First-principles data

DD-r²SCAN run on 4H-SiC, P atom occupying a C lattice site paired with a B atom occupying a C lattice site, ground-state configuration in each charge state (remark: not checked against measurements) finished: relaxation volume at charge +1, Fermi level at the top of the valence band = 15.9 Å3, relaxation volume in charge state +1 with the Fermi level at the conduction band minimum = 16.4 Å3, dΔE_f/dε for (001) in-plane biaxial strain (positive in tension), q = +1, εF = 0 at the VBM = -408 meV/%, minimum ∂E_form/∂ε over orientations, uniaxial tension along [100] with lateral relaxation, charge state +1, Fermi level at Ev = -206 meV/%, upper limit over orientations of the formation energy vs. tensile strain slope, uniaxial stress along [100], charge +1, Fermi energy at the valence band edge = -87 meV/%
r2SCAN run on Al (Fm-3m), (111) cleavage through a layer of substitutional Ca on Al sites, Γ_Ca = 3.63 nm⁻² (1 per 4 primitive 2D cells), cell charge q = 0, cleaved between atomic planes spaced by 2.30 Å (remark: not checked against measurements) finished: W_sep(with Ca) − W_sep(pure) per Ca atom for rigid cleavage = -0.37 eV, ideal cleavage strength (rigid separation) = 11.6 GPa, relative change in peak traction with respect to the pure crystal = -15.0 %
r2SCAN run on substitutional Cl on the Rh site at the Σ3 (111)[1-10] symmetric tilt grain boundary of CsCl-type RhAl, one solute per 0.61 nm² of GB, occupying the most loosely packed Rh site (remark: not checked against measurements) finished: ΔE_seg from a substitutional site in bulk RhAl (negative = attractive) = -1.57 eV
scalar-relativistic LDA run on He + Xe system (two neutral atoms in free space), lowest electronic state found, relative to the separated-atom limit (remark: the same calculation in r2SCAN missed its lab check on noble gases' repulsion below 80 eV) finished: two-body interaction energy at 0.8 Å separation = 68.68 eV, two-body interaction energy at 0.9 Å separation = 46.03 eV, two-body interaction energy at 1 Å separation = 32.14 eV, two-body interaction energy at 1.1 Å separation = 23.24 eV, two-body interaction energy at 1.2 Å separation = 17.14 eV, two-body interaction energy at 1.3 Å separation = 12.72 eV
transition-state theory on HSE06-D3(BJ)//r²SCAN+rVV10 run on amorphous HfO2 film surface with an areal OH density of 6.7/nm², reaction O-[C4H12NSi]* + HfCpCl3 → O-Hf(C5H5)Cl2* + [C4H12NSi]Cl (HfCpCl3 = trichloro(cyclopentadienyl)hafnium) at a full inhibitor layer of bis(dimethylamino)dimethylsilane (bound by SiMe2(NMe2)2 + H* → SiC4H12N* + C2H7N; 1.7 per nm²), less one molecule per cell,, lateral cell area 1.19 nm², under 10 Pa of gas (remark: not checked against measurements; one patch of a glass that a learned potential made; with estimated vibrations) finished: log10(net TOF / s⁻¹) at 150 °C, without competing reactions = -18.7, log10(net TOF / s⁻¹) at 250 °C, without competing reactions = -13.4, log10(net TOF / s⁻¹) at 350 °C, without competing reactions = -11.6
RPBE//rev-vdW-DF2 run on NH2(ads) → NH(ads) + H(ads) on Ru(0001) with a preadsorbed NH density of 9.8 nm⁻², simulation cell of 1.02 nm² in the surface plane (remark: the barrier may be too high, as the path starts above the reactants' lowest state) finished: reverse barrier referenced to the products adsorbed separately = 1.04 eV, ΔEa,app (covered − clean), with gas-phase reference states = 1.48 eV
r²SCAN+rVV10//rev-vdW-DF2 run on C6H6(ads) on tetragonal WSi2(112), Si termination, simulation cell of 1.66 nm² in the surface plane (remark: not checked against measurements) finished: ΔE_ads per adsorbate (mean, 0.6 nm^-2, negative = exothermic) = -1.14 eV, ΔE_ads per adsorbate (mean, 1.2 nm^-2, negative = exothermic) = -1.08 eV, ΔE_ads per adsorbate (mean, 1.8 nm^-2, negative = exothermic) = -0.97 eV, ΔE_ads per adsorbate (mean, 2.4 nm^-2, negative = exothermic) = -0.88 eV
RPBE on r²SCAN+rVV10 geometries run on one Bi atom on free-standing monolayer 1T-ZrS2 with two S vacancies, one in each face and as close as they can be (remark: not checked against measurements; may not be converged; the empty opening is metastable; leaving the opening costs more) finished: permeation barrier across the sheet, referenced to the landing site = 1.79 eV
HSE06 run on LuPd2Si2 (I4/mmm), at the r2SCAN equilibrium geometry finished: Sharvin conductance per unit area through the (001) plane = 0.832 ×10¹⁵ S/m², Sharvin conductance per unit area through the (100) plane = 0.576 ×10¹⁵ S/m², Sharvin conductance per unit area through the (110) plane = 0.549 ×10¹⁵ S/m², Sharvin conductance per unit area through the (101) plane = 0.630 ×10¹⁵ S/m², Sharvin conductance per unit area through the (111) plane = 0.573 ×10¹⁵ S/m²
optB88-vdW//rev-vdW-DF2 run on CHCHCHC on the Si-terminated C49-TiSi2(021) surface (a < c < b) (remark: the same calculation in rev-vdW-DF2 missed its lab check) finished: formation energy referenced to gas-phase CH4 and H2 = 4.35 eV
HSE06 run on a-HfO2/a-In3GaZn2O8 interface with a nearby oxygen vacancy, at a depth of 3.4 Å in amorphous HfO2 from interface 1, 3-fold coordinated by Hf (remark: one site in one model; shallow levels aren't counted; the defect moves or rebonds away from this site; a lower structure may be missing) finished: q for E_VBM ≤ EF ≤ E_CBM in a-In3GaZn2O8 = 2 e
r²SCAN-D4//ωB97X-D3(BJ) run on dissociative electron capture by gaseous YOCl to give YCl + O⁻ (remark: not checked against measurements) finished: Eth (thermochemical, 0 K) = 5.64 eV
rev-vdW-DF2//r²SCAN+rVV10 run on initially bare, fully dehydroxylated (siloxane-bridged) α-quartz SiO2(0001) after loss of 0.7 O/nm² and uptake of 2 F per O lost, reaction O(surface) + 2 HF(g) → 2 F(surface) + H2O(g), lateral cell area of 1.44 nm² (remark: not checked against measurements) finished: coverage-averaged reaction energy, 0 → this coverage = -1.73 eV
RPBE//rev-vdW-DF2 run on reaction CO* → C* + O* on Mo/Si-terminated tetragonal MoSi2(110) (remark: a much lower path may exist) finished: forward barrier Ea,fwd, referenced to the adsorbed reactant = 2.04 eV, transition-state level on the energy profile, with the gas-phase reactant as zero = 0.42 eV
r2SCAN run on antipolar orthorhombic (Pbca) ZrO2 with Nb on 3.12% of the cation sites and N on 1.56% of the anion sites, stress-free, one quasi-random Zr31NbO63N cell (remark: not checked against measurements) finished: pseudocubic lattice parameter, shortest axis = 5.040 Å, pseudocubic lattice parameter bpc, with apc ≤ bpc ≤ cpc = 5.095 Å, maximum pseudocubic lattice parameter = 5.268 Å
r2SCAN run on amorphous oxide with a metal composition of In:Ga:Zn = 2:1:2, Ga atom (bonded to 5 O; 3.71 Å from the defect) at interstitial H (charge -1; as H on metal; nearest metals Ga at 1.7 Å, Ga at 1.8 Å, In at 2.7 Å, Zn at 3.0 Å and Ga at 3.3 Å) (remark: not checked against measurements; a learned potential made the glass; usually not the lowest form at this charge; without the cell's charged background, about 0.2 eV higher per unit of positive charge; with the core hole its sign may differ) finished: ΔEB(Ga 1s, initial state) with respect to the pristine-film Ga average = -0.05 eV, initial-state Ga 1s core-level binding energy shift relative to the same atom in the defect-free structure = 0.03 eV
B3LYP-D4/C-PCM with no outer waters run on [Ru(C5H8NO4)(OH)(H2O)3]⁺ dissolved in water, octahedral, doublet, ligand bound by 1 amine N and 1 carboxyl O, protonated at carboxyl O; ligand, in any protonation state: L-glutamate finished: O-H bond distance (most positive H) = 0.972 Å, zero-point energy correction = 614.2 kJ mol⁻¹, CN_Ru = 6
r2SCAN run on amorphous oxide with a metal composition of In:Ga:Zn = 3:1:2, O atom (bonded to 2 In and 2 Zn at 2.04 to 2.19 Å), quenched structure 6, no defects (remark: such values missed their lab check; a learned potential made the glass) finished: ¹⁷O quadrupole coupling C_Q (eQV_zz/h) = -3.92 MHz, asymmetry ηQ of the quadrupole coupling tensor = 0.47
HSE06 run on rutile SnO2, Al atom occupying a Sn lattice site, ground-state configuration in each charge state (remark: not checked against measurements) finished: ΔEf (q = -1, EF = E_VBM) at a hydrostatic volume change ΔV/V0 = -1.5% = -148 meV, ΔEf (q = -1, EF = E_VBM) at a hydrostatic volume change ΔV/V0 = +1.5% = 136 meV, strain-induced shift in formation energy under -2% in-plane biaxial strain on (001), q = -1, EF = E_VBM = -181 meV, strain-induced shift in formation energy under +2% in-plane biaxial strain on (001), q = -1, EF = E_VBM = 125 meV, E_form(ε = -1%) − E_form(ε = 0), uniaxial σ ∥ [100], q = -1, EF = EV, lowest-energy orientation = -13 meV, E_form(ε = +1%) − E_form(ε = 0), uniaxial σ ∥ [100], q = -1, EF = EV, lowest-energy orientation = 19 meV
r²SCAN+rVV10 run on amorphous MoO3, OH coverage 4.1 nm⁻² (native MoOx model), reaction O-H* + Hf(NMe2)4 → O-Hf(NMe2)3* + HNMe2 (Hf(NMe2)4 = tetrakis(dimethylamido)hafnium) at a full inhibitor layer of ethanol (bound by EtOH + OH* → C2H5O* + H2O; 3.4 per nm²), less one molecule per cell,, lateral cell area: 1.46 nm² (remark: not checked against measurements; a structure isn't fully relaxed; from a constrained structure, not a true saddle; may be too low, as electrons probably enter the slab's coarsely sampled conduction band; one patch of a glass that a learned potential made; the true top may be higher) finished: ETS relative to the separated reactants = -2.13 eV, ETS − EIS, with the adsorbed state as initial state (IS) = 0.09 eV
r²SCAN with HSE06 band edges run on alpha-GaN, Pt interstitial (remark: a lower state may be missing; a further charge may be stable) finished: lower end of the stable charge-state range = 0.00 e
PBEsol (partly with r²SCAN force constants) + T-matrix and Boltzmann transport run on zinc blende BP (F-43m), Mg atom occupying a B lattice site, net charge -1 per defect, number density 1 x 10^20/cm^3, scattering by free charge carriers excluded (remark: the same calculation in r2SCAN missed its lab check on dopants that give free carriers) finished: relative lowering of the 300 K lattice thermal conductivity = 67 %, increase in inverse thermal conductivity at 300 K = 4.2 m K/kW
PBEsol on HSE06 geometries run on wurtzite ZnO, vacancy on the O sublattice paired with a N atom occupying an O lattice site, charge 0, spin 1/2, about Cs symmetry, nucleus: N with 4 Zn at 1.87 to 1.96 Å, part of the defect, 4.55 Å from the atom with the most spin (remark: this charge is never the stable one) finished: a_iso(¹⁴N) = 7.85 MHz, dipolar hyperfine coupling T of ¹⁴N (A∥ = A_iso + 2T) = 3.05 MHz, ¹⁴N quadrupole coupling constant e²qQ/h = 0.95 MHz, site spin magnetisation (Voronoi-cell integration) = 0.068 electrons
PBEsol run on wurtzite ZnO alloyed with Be at 4.17% of the cation sites, fully relaxed, single Zn46Be2O48 SQS (remark: not checked against measurements) finished: kt^2 = 6.6 %
r²SCAN+rVV10 run on a shorted capacitor of polar (Pca21) Hf0.5Zr0.5O2 (001) between Mo(001) electrodes, 8 cation planes thick, ordered alloy, bcc Mo strained to fit the film, abrupt single-domain model, polarization counted from cubic fluorite, planes counted from the interface that the polarization points away from (remark: not checked against measurements; the electrode is strained by up to 5.6%) finished: electronic density of states D(EF) in cation layer 1 = 0.11 per eV per cation, electronic density of states D(EF) in cation layer 2 = 0.0060 per eV per cation, electronic density of states D(EF) in cation layer 3 = 0.00039 per eV per cation, electronic density of states D(EF) in cation layer 4 = 3.4e-05 per eV per cation, electronic density of states D(EF) in cation layer 5 = 6e-05 per eV per cation, electronic density of states D(EF) in cation layer 6 = 0.00074 per eV per cation
r²SCAN+rVV10 run on intralayer Mo_i in freestanding 1L-MoS2 (2H, biaxial strain ε = −2%) (remark: the same atoms are lower as another defect; not checked against measurements) finished: neutral defect formation energy referenced to bcc Mo = 5.03 eV, E_form of the neutral defect, Mo-rich = 5.03 eV, E_form of the neutral defect, S-rich = 7.76 eV
r²SCAN + Landauer transport run on S at the Σ3 (111)[1-10] symmetric tilt grain boundary (coherent twin) in fcc Cu, substituting for Cu, 6.02 solute atoms per nm² (remark: this method missed its lab check on pure metals' clean boundaries; the solute hardly binds there; the solute's site lies off the boundary plane; may not be converged) finished: increase in resistance-area product over the clean boundary = 0.548 fΩ m², ASR (area-specific resistance) = 0.573 fΩ m², R̄ = 39.0 %, conductance per area from the Landauer formula = 0.6808 ×10¹⁵ S/m²
r²SCAN+rVV10 run on zinc blende AlN with Ca on 8.33% of the cation sites and O on 8.33% of the anion sites, stress-free, one quasi-random Al44Ca4N44O4 cell finished: mean Bader charge on Al atoms = 2.49 e, mean Bader charge on Ca atoms = 1.45 e, mean Bader charge on N atoms = -2.47 e, mean Bader charge on O atoms = -1.71 e
PBEsol run on Cl substituting for Co at the coincidence interface of B20 CoSi(001) with Ti-terminated TiN(111), one impurity atom per 1.15 nm², near-coincidence match of 6:15 surface cells, in-plane rotation 0°, misfit accommodated by straining TiN 1.5% and -2.4% (remark: the same calculation in r2SCAN missed its lab check; an idealized interface, with no sites tried inside the TiN; the interface was relaxed in a higher electronic state; the conductor would break within itself first) finished: change in ideal work of separation per segregant atom, Rice-Wang thermodynamic model, segregant on the CoSi fracture surface (negative if embrittling) = -3.45 eV
ωB97M-V//ωB97X-D3(BJ) run on the gas-phase dissociation Si(NH3)⁻ (in loosely held pieces) → Si⁻ + NH3 (remark: not checked against measurements) finished: D(0 K) = 0.19 eV
r²SCAN ΔSCF on r²SCAN+rVV10 geometries run on bare W(110), Ru atom (in C8H10O2Ru; bonded to 6 C, and to 2 W of the surface) of reacted tricarbonyl(2,3-dimethylbutadiene)ruthenium (split into C8H10O2Ru (on W) and CO (on W)), coverage 0.88 per nm² (remark: not checked against measurements; other products may be lower; less sure for a transition metal in a compound) finished: core-level Ru 3d5/2 binding-energy shift (relative to Ru bonded to 7 C in gaseous Ru(dmbd)(CO)3, after adding the adsorbate-free surface's work function) = -2.09 eV, initial-state part of the Ru 3d5/2 shift (relative to Ru bonded to 7 C in gaseous Ru(dmbd)(CO)3, after adding the adsorbate-free surface's work function) = 0.48 eV, final-state (screening) part of the Ru 3d5/2 shift (relative to Ru bonded to 7 C in gaseous Ru(dmbd)(CO)3, after adding the adsorbate-free surface's work function) = -2.57 eV
transition-state theory on r²SCAN+rVV10 run on amorphous phosphosilicate with a 1:8 phosphorus-to-silicon atom ratio (represented by Si32P4O74), reaction P-O + NH3 → P-NH2 + H-O of one molecule with one P-O bond, one 1.58 Å bond screened for low product energy, nearest neighbours 4 O for the attacked P and 1 P plus 1 Si for the leaving O, whose bond angle is 147° (remark: not checked against measurements; the glass is a bond-switching model; other bonds change too; may be several orders of magnitude too high; the highest of 2 saddles; the H passes by way of another atom; includes the molecule's move from another atom, where it may react more easily; a higher saddle may lie on the way; no tunnelling or back reaction) finished: log₁₀ k (k in s⁻¹, from the reactant complex, 25 °C) = -11.5